Formula & Space group & Theory & Result \\
\hline
TaFeO4 & P2_1/c, No. 14 & r²SCAN+U, with HSE06's ε∞ & maximum zone-center phonon frequency with LO-TO splitting 872 1/cm \\
La4Y2O9 & C2/m & r²SCAN & average volume per atom 15.9 Å3/atom \\
Zn2CuTe2I & P3m1, No. 156 & HSE & calculated electronic band gap 2.21 eV \\
Ga6Mg5O14 & P-1, No. 2 & r²SCAN & average volume per atom 9.9 Å3/atom \\